clean tungsten (110) surface, tetrakis(dimethylamido)hafnium adsorbed on a full inhibitor layer of 1-hexyne (bound by BuCCH → C6H9* + ½ H2; 5.4 per nm²), less one molecule per cell,, surface cell area 1.48 nm²; rev-vdW-DF2//r2SCAN+rVV10 (remark: not checked against measurements); molecular adsorption energy (negative if bound): -0.48 eV
non-crystalline SiO2 with 4.1 surface OH groups per square nanometer, MoO2Cl2 adsorbed on a full inhibitor layer of aniline (bound by aniline + OH* → C6H6N* + H2O; 3.4 per nm²), surface cell area 1.45 nm²; rev-vdW-DF2//r2SCAN+rVV10 (remark: not checked against measurements; one patch of a glass that a learned potential made; the slab has a lower form); molecular adsorption energy (negative if bound): -0.50 eV
OH-covered Cu2O(100) (5.6 bridging OH per nm²), a model for native Cu oxide, bis(dimethylamino)dimethylsilane adsorbed, surface cell area 1.43 nm²; rev-vdW-DF2//r2SCAN+rVV10 (remark: not checked against measurements); molecular adsorption energy (negative if bound): -0.87 eV
clean ruthenium (0001) surface, dicarbonyl(cyclopentadienyl)(ethyl)ruthenium adsorbed on a full inhibitor layer of aniline (bound by aniline → C6H6N* + ½ H2; 1.9 per nm²), surface cell area 1.57 nm²; r2SCAN+rVV10 (remark: not checked against measurements); molecular adsorption energy (negative if bound): -1.94 eV
clean molybdenum (110) surface, tricarbonyl(cycloheptatriene)molybdenum adsorbed on a full inhibitor layer of trimethoxy(propyl)silane (bound by Si(nPr)(OMe)3 → SiC5H13O2* + CH2O* + ½ H2; 2.0 per nm²), less one molecule per cell,, surface cell area 1.54 nm²; optB88-vdW//r2SCAN+rVV10 (remark: not checked against measurements; a structure isn't fully relaxed); molecular adsorption energy (negative if bound): -2.02 eV
bare Cu(111), methoxytrimethylsilane adsorbed, 0.88 nm² cell; r2SCAN+rVV10; molecular adsorption energy (negative if bound): -0.69 eV
amorphous WO3 surface bearing 4.1 OH groups per square nanometer, a model of the native oxide on W metal, ethanol adsorbed, surface cell area 1.46 nm²; optB88-vdW//r2SCAN+rVV10 (remark: not checked against measurements; one patch of a glass that a learned potential made); molecular adsorption energy (negative if bound): -1.01 eV
(0001) surface of β-Si3N4 with 6.0 OH and 6.0 NH groups per square nanometre, 3-hexyne adsorbed, surface cell area 1.50 nm²; r2SCAN+rVV10 (remark: not checked against measurements; the slab has a lower form); molecular adsorption energy (negative if bound): -0.65 eV
non-crystalline Al2O3 with 7.2 surface OH groups per square nanometer, Mo(CO)6 adsorbed on a full inhibitor layer of trichloro(propyl)silane (bound by Si(nPr)Cl3 + H* → SiC3H7Cl2* + HCl; 2.7 per nm²), less one molecule per cell,, surface cell area 1.11 nm²; optB88-vdW//r2SCAN+rVV10 (remark: not checked against measurements; one patch of a glass that a learned potential made; the slab has a lower form); molecular adsorption energy (negative if bound): -1.04 eV
hydroxylated m-ZrO2(-111) with 4.5 × 10¹⁴ bridging OH/cm², HfCl4 adsorbed on a full inhibitor layer of bis(dimethylamino)dimethylsilane (bound by SiMe2(NMe2)2 + H* → SiC4H12N* + C2H7N; 2.3 per nm²), surface cell area 1.33 nm²; HSE06-D3(BJ)//r2SCAN+rVV10 (remark: not checked against measurements; the reference layer relaxed to a lower form); molecular adsorption energy (negative if bound): -0.48 eV
clean TiN (100) facet, RuO4 adsorbed on a full inhibitor layer of CF3COOH (bound by CF3COOH → C2O2F3* + ½ H2; 5.6 per nm²), surface cell area 1.78 nm²; r2SCAN+rVV10 (remark: not checked against measurements; its electronic state is in doubt); molecular adsorption energy (negative if bound): -0.29 eV
non-crystalline Ta2O5 with 4.7 surface OH groups per square nanometer, bis(2,4-dimethylpentadienyl)ruthenium adsorbed, surface cell area 1.27 nm²; r2SCAN+rVV10 (remark: not checked against measurements; one patch of a glass that a learned potential made; the slab has a lower form); molecular adsorption energy (negative if bound): -1.41 eV
amorphous Si2N2O with 1.7 NH2, 3.4 OH and 3.4 NH per nm², PCl3 adsorbed, 1.18 nm² cell; ωB97M-V//r2SCAN+rVV10 (remark: not checked against measurements; one patch of a glass that a learned potential made; the slab has a lower form); molecular adsorption energy (negative if bound): -0.57 eV
clean cobalt (0001) surface, tetrakis(dimethylamido)molybdenum adsorbed, surface cell area 0.84 nm²; optB88-vdW//r2SCAN+rVV10 (remark: not checked against measurements; crowded by its periodic images); molecular adsorption energy (negative if bound): -2.70 eV
non-crystalline HfO2 with 6.7 surface OH groups per square nanometer, HfCl4 adsorbed on a full inhibitor layer of methanesulfonic acid (bound by MeSO3H + OH* → CH3SO3* + H2O; 4.2 per nm²), less one molecule per cell,, surface cell area 1.19 nm²; ωB97M-V//r2SCAN+rVV10 (remark: not checked against measurements; includes a rearrangement of the surface; one patch of a glass that a learned potential made; the reference layer relaxed to a lower form); molecular adsorption energy (negative if bound): -1.39 eV
amorphous MoO3 with 4.1 OH/nm² (model of the native oxide on Mo), acetic acid adsorbed, surface cell area 1.46 nm²; r2SCAN+rVV10 (remark: not checked against measurements; one patch of a glass that a learned potential made); molecular adsorption energy (negative if bound): -1.16 eV